Simulation summary

At the r²SCAN+rVV10 level, wurtzite Al0.67Sc0.33N with 8.33% Y on the cation sublattice ((0001) film, -1% epitaxial strain, one Al28Sc16Y4N48 SQS supercell) (remark: this method missed its lab check) shows an electromechanical coupling kt² of 17.0 %. At the r²SCAN level, an O atom (bonded to 2 In and 1 Ga; 2.77 Å from the defect) at an O vacancy holding two H (charge 0; as two H on metals; the missing O was bonded to 1 In, 1 Ga and 1 Zn; nearest metals Ga at 2.0 Å, Zn at 2.2 Å, In at 2.2 Å, Ga at 3.0 Å and Zn at 3.7 Å) in InGaZnO4 in a low-density amorphous state at 4.75 g/cm³ (remark: not checked against measurements; a learned potential made the glass; with the core hole its sign may differ) shows an initial-state O 1s binding-energy shift (relative to its element's mean in the defect-free film) of -0.07 eV and an initial-state O 1s binding-energy shift (relative to the same atom without the defect) of -0.16 eV. At the PBEsol + Boltzmann transport level, O/CoSi2(111) (fluorite, Si-terminated, 4.1 O atoms/nm², random deposition + anneal) (average of 2 samples, as-cut top layer 0.77 Å above the next (Co) layer, surface cell area 147 Å²) (remark: the same calculation in r2SCAN missed its lab check on pure metals) shows a diffuseness 1 - p of electron scattering (share of drift momentum lost, 0 if specular) of 0.803 and an added resistivity times thickness per surface of a thick film of 14.92 μΩ cm nm. According to HSE, a K_i center in ferroelectric orthorhombic hafnium oxide (remark: the guest may have taken a host atom's site; this charge state isn't settled) has a distance from the K atom to its nearest neighbour, O (charge -3) of 2.29 Å. According to harmonic transition-state theory on optB88-vdW//rev-vdW-DF2, C2H6(ads) → C2H5(ads) + H(ads) on the Ru(10-11) surface (remark: the same calculation in rev-vdW-DF2 missed its lab check on barriers) has a log10 of the forward rate constant in s⁻¹ (200 °C) of 6.9, a log10 of the forward rate constant in s⁻¹ (300 °C) of 7.7, a log10 of the forward rate constant in s⁻¹ (400 °C) of 8.4, a log10 of the backward rate constant in s⁻¹ (300 °C, per site at unit coverages) of 5.2 and a log10 of the reaction probability per collision from the gas (300 °C) of -3.4. According to r²SCAN, an O atom (bonded to 3 In and 1 Zn; 2.62 Å from the defect) at interstitial H (charge -1; as H on metal; nearest metals Zn at 1.7 Å, In at 2.0 Å, Zn at 2.7 Å, In at 2.8 Å and In at 3.2 Å) in amorphous InZnO_x (In/Zn = 2/1) (remark: such values missed their lab check; a learned potential made the glass; usually not the lowest form at this charge) has a quadrupole coupling C_Q of ¹⁷O of 0.63 MHz and a field-gradient asymmetry η of 0.40. At the optB88-vdW//rev-vdW-DF2 level, RuH(PF3) adsorbed on Ru/Si-terminated CsCl-type RuSi(110) (remark: the same calculation in rev-vdW-DF2 missed its lab check) shows a formation energy (against Ru(s), HF(g), PH3(g) and H2(g)) of -2.11 eV. According to HSE06 on r²SCAN geometries, the antiphase boundary on (110) in GaSb [F-43m] (under 3% compressive strain along the plane's normal, counting the work against that constant stress) (remark: not checked against measurements) has a fault energy of 221 mJ/m². According to optB88-vdW//rev-vdW-DF2, the reaction Ir(Me-amd)(CO)2* + O* → Ir(CH3NC(CH3)NCH2)(CO)2* + OH* on Ir(111) (Me-amd: N,N'-dimethylacetamidinate) (remark: the same calculation in rev-vdW-DF2 missed its lab check) has an activation barrier from the separately adsorbed reactants of 1.30 eV. At the HSE level, an Au_Si center in silicon (charge state -1) (remark: rough, as its electronic state depends on the k-points; the force constants are rough) shows an on-site force constant of Au (softest direction) of 8.0 eV/Å², an on-site force constant of Au (intermediate direction) of 12.2 eV/Å² and an on-site force constant of Au (stiffest direction) of 12.4 eV/Å². According to HSE06 on r²SCAN geometries, an In atom (bonded to 6 O; 3.86 Å from the defect) at an O vacancy (charge +2; the missing O was bonded to 3 In; nearest metals In at 2.4 Å, In at 2.6 Å, In at 2.8 Å, In at 3.8 Å and In at 3.9 Å) in am-In2O3 (remark: such values missed their lab check, which had only other elements; a learned potential made the glass) has a quadrupole coupling C_Q of ¹¹⁵In of -199 MHz. At the LAK on r²SCAN geometries level, a Zn atom (neighbours O at 1.97, 1.98, 2.13 and 2.27 Å; nearest metal In at 3.04 Å; 2.03 Å from the defect) at an O vacancy (charge +1; the missing O was bonded to 3 In and 1 Zn; nearest metals Zn at 2.0 Å, In at 2.1 Å, In at 2.5 Å, In at 3.0 Å and Zn at 3.6 Å) in amorphous oxide with a metal composition of In:Ga:Zn = 4:2:3 (remark: not checked against measurements; a learned potential made the glass; it may ionize in a larger cell; the isotropic part lacks core polarization; this form is never the stable one in HSE06) shows an isotropic ⁶⁷Zn hyperfine coupling of 108 MHz, a principal ⁶⁷Zn hyperfine value (smallest in size) of 104 MHz, a principal ⁶⁷Zn hyperfine value (middle in size) of 105 MHz and a principal ⁶⁷Zn hyperfine value (largest in size) of 114 MHz. According to RPBE//rev-vdW-DF2, H–Si bond cleavage in adsorbed SiH on Mo(110), leaving H* and Si* has an activation barrier from the adsorbed reactant of 0.41 eV. At the r²SCAN on r²SCAN+rVV10 geometries level, one H2 molecule in borophosphosilicate glass (Si28B6P4O75, B:P:Si = 3:2:14) (bottleneck in one cell, ring of 5 Si + 3 B + 2 P + 10 O, center 1.93 Å from the closest atom of the pristine glass, closest contact d(H–O) = 2.23 Å) (remark: not checked against measurements; the glass is a bond-switching model) shows a barrier to permeation (highest point of the easiest path through the glass, relative to the free gas) of 0.48 eV and a barrier to diffusion (highest point of the easiest path through the glass, relative to the lowest site) of 0.54 eV. According to r²SCAN+rVV10//rev-vdW-DF2, the elementary step SiHN(C(CH3)(NCH(CH3)2))(CH(CH3)2)* → SiH* + iPr-AMD* over Co(0001) (iPr-amd: N,N'-diisopropylacetamidinate) (remark: not checked against measurements; its magnetic state may differ from rev-vdW-DF2's) has a reaction energy (each species adsorbed separately) of -0.07 eV. According to r²SCAN+rVV10, one H2O molecule in Y2O3 in non-crystalline form (min.-energy site, 1 cell, d(center–nearest atom) = 2.41 Å in pristine glass, min. contact d(H···O) = 1.55 Å) (remark: not checked against measurements; a learned potential made the glass; for the intact gas, which may also react with the glass) has a solution energy (from the free gas, negative if bound) of -1.11 eV and a zero-point correction to the solution energy of 0.11 eV. According to HSE06 (relaxed in HSE06), an O2 molecule at an interstitial site in amorphous InGaZnO with an In:Ga:Zn ratio of 2:3:1 (site: beside a void, form at q = 0: triplet O2, metal bonds: none on either O, E_C − E_F = 0 eV, reference: O2(g)) (remark: a learned potential made the glass; not checked against measurements, and a related check on crystals missed; without dispersion; one site in one model) has a formation energy (charge 0) of 1.29 eV, a formation energy (charge -1) of 0.66 eV and a formation energy (charge -2) of -0.04 eV. At the HSE06 + transition-state theory with r²SCAN prefactors level, the H2 interstitial in amorphous Ga-Zn oxide with a cation ratio of Ga:Zn = 1:5 (average over sites adjacent to voids) (remark: a learned potential made the glass; not checked against measurements) shows a log10 of the lowest-barrier hop's rate per second (charge 0, H2 moves to another place, at 100 °C) of 1.1, a log10 of the lowest-barrier hop's rate per second (charge 0, H2 moves to another place, at 250 °C) of 4.3 and a log10 of the lowest-barrier hop's rate per second (charge 0, H2 moves to another place, at 400 °C) of 6.1. According to rev-vdW-DF2//r²SCAN+rVV10, the removal of one surface atom as SiF3(g) on initially bare Si0.5Ge0.5(100), with buckled dimers (p(2×2)), after adsorbing 4.9 F per nm² (1.23 nm^2 surface supercell) (remark: not checked against measurements; a rebuilt layer, which a real surface needn't reach; an upper bound; one random arrangement of the alloy) has a removal energy (at the easiest site found, with any ligands taken from the surface) of 2.78 eV. According to r²SCAN ΔSCF on r²SCAN+rVV10 geometries, an Al atom (in C6H20AlN3; bonded to 3 N, and to O of the surface) of reacted Al(NMe2)3 (turned into C6H20AlN3 (with H2 from the slab, on O)) on amorphous SiO2 with 4.1 OH per nm² (coverage 0.69 per nm²) (remark: not checked against measurements; one small patch, and a learned potential made the glass; the surface is metastable, as it has a lower form; other products may be lower) has a core-level Al 2p3/2 binding-energy shift (relative to Al bonded to 3 N in gaseous Al(NMe2)3) of 1.23 eV, an initial-state part of the Al 2p3/2 shift (relative to Al bonded to 3 N in gaseous Al(NMe2)3) of 1.69 eV and a final-state (screening) part of the Al 2p3/2 shift (relative to Al bonded to 3 N in gaseous Al(NMe2)3) of -0.46 eV. According to HSE06 on r²SCAN geometries, an H atom (of a hydroxyl; nearest O at 1.022 and 1.54 Å; its O has Zn at 2.00 Å (which has 5 O), Zn at 2.00 Å (4 O), Zn at 2.02 Å (4 O)) at interstitial H (charge +1; as a hydroxyl; nearest metals Zn at 2.4 Å, Zn at 2.4 Å, Zn at 2.4 Å, Zn at 2.5 Å and Zn at 2.5 Å) in amorphous InZnO_x (In/Zn = 1/5) (remark: such values missed their lab check, which had only other elements; a learned potential made the glass) has a quadrupole coupling C_Q of ²H of 0.142 MHz and a field-gradient asymmetry η of 0.04. According to LDA on r²SCAN+rVV10 geometries, a free-standing (100) nanosheet of β-Ga2O3 (C2/m) containing 6 layers of cations (indexed on a 12.2 × 3.0 × 5.8 Å cell, 2×1 cell, with 2 × (O replaced by NH) on each face per 35 Å² cell) (remark: not checked against measurements; sensitive to the arrangement of H) has a magnitude of the difference between its faces' vacuum levels of 0.00 eV. At the optB88-vdW//rev-vdW-DF2 level, the reaction Cu(cod)* → Cu(cyclo[CCH2CH2CHCHCH2CH2CH])* + H* on Al-terminated θ-CuAl2(001) (cod: 1,5-cyclooctadiene) (remark: this method puts whole depositions too far uphill; the surface itself rearranges) shows a reaction energy (each species adsorbed separately) of 0.23 eV. At the RPBE on rescaled r²SCAN geometries level, a free-standing 0.49 nm diameter [111] nanowire of Nb [Im-3m] (3 atoms per repeat, 300 K, current along the wire) (remark: not checked against measurements; functionals differ widely on its moments) shows a ballistic conductance of 4.46 G₀, a ballistic conductance per cross-sectional area of 1.79 ×10¹⁵ S/m², a ratio to the bulk's ballistic conductance per area of 0.974 and a ratio to the bulk's conductivity (at the same constant relaxation time) of 0.805. At the r²SCAN with semicore states level, a Zn atom (bonded to 5 O at 1.99 to 2.12 Å) in amorphous In-Ga-Zn oxide (In:Ga:Zn = 3:1:2) (defect-free, quenched sample 6) (remark: such values missed their lab check; a learned potential made the glass) shows a quadrupole coupling C_Q of ⁶⁷Zn of 14.4 MHz. According to ωB97M-V/SMD//B3LYP-D4, the first intermediate in the aqueous cleavage of the Si-Ge bond of Si(OSiH3)2(GeH3)-GeH3 (a cluster model of SiGe under its native oxide) by OH⁻ (3 further explicit waters, etchant at 1 mol/L, associative path; at this point: adduct) has a Si-Ge Wiberg bond order (bond to the leaving group) of 0.65, an intrinsic atomic orbital charge on the central Si of 1.32 e and an intrinsic atomic orbital charge on the leaving Ge of -0.06 e. At the ωB97M-V/SMD//B3LYP-D4 level, the third saddle point on the path by which water, aided by H3PO4, cleaves the Si–N bond of the silicon nitride model compound Si(NH2)2F-NH2 in aqueous solution (3 further explicit waters, etchant at 1 mol/L, associative path; at this point: 2 H transfers) shows a Si-N Wiberg bond order (bond to the leaving group) of 0.46, an intrinsic atomic orbital charge on the central Si of 1.88 e and an intrinsic atomic orbital charge on the leaving N of -0.77 e. According to GGA-PBEsol, the band of the scissor of NH2 bonded to Si (one mode per cell) at the reacting site after the step N-MoCl4* + NH3 → N-MoCl3(NH2)* + HCl (earlier: MoCl5 binds at N-H and loses Cl as HCl; one surface proton had also moved) on β-Si3N4(0001) with 6.0 NH2/nm² and 6.0 NH/nm² (supercell cross-section 1.5 nm²) (remark: not checked against measurements; the product may have lower forms) has an infrared intensity (per cell, field normal to the surface) of 16 km/mol. At the LAK on r²SCAN geometries level, Nb-doped ZnO (P63mc, 2.08% of Zn sites substituted, 8.8×10²⁰ cm⁻³) (periodic array of neutral dopants, at the undoped r2SCAN lattice, site symmetry m, no spin-orbit coupling) (remark: not checked against measurements; another form is close in energy, and other methods may prefer it) shows a band velocity relative to the undoped band's (corrected for the array's band folding, at the Fermi surface) of 0.98, a spectral weight kept by the unfolded band (at the Fermi surface) of 96 %, a share of the band on Nb (at the Fermi surface) of 1.0 % and a share of the band on the replaced atom before doping (at the Fermi surface) of 0.9 %. According to r²SCAN, one excess Ni atom in hydrogenated a-SiCN at 39 at.% H (charge state 0, averaged over cells) (remark: not checked against measurements; the glass is a bond-switching model; a saddle is unconfirmed) has a barrier to migrate 10 Å from its lowest site of 1.74 eV. At the TASK level, a vacant Si site near the interface between a SiO2 overlayer and Si0.75Ge0.25(001) constrained to the in-plane lattice of Si (depth 2.0 Å in Si0.75Ge0.25 from interface 2, 4 Si nearest neighbours) (remark: one site in one model; the defect moves or rebonds away from this site; includes a wider rearrangement of the stack; not converged with the cell's size; the same calculation in HSE06 missed its lab check) shows an effective correlation energy U (charge -1) of 0.15 eV. According to PBE0-D3(BJ), the gas-phase reaction ZnEt2(OMe2) → ZnEt2 + Me2O (remark: a ligand is only loosely held) has a Zn-O distance to the leaving ligand in the reactant of 2.468 Å, a total Wiberg-Mayer bond order to the leaving ligand of 0.04, a Bader charge on the leaving ligand in the reactant of 0.01 e and an electronic dissociation energy to unrelaxed fragments of 34 kJ/mol.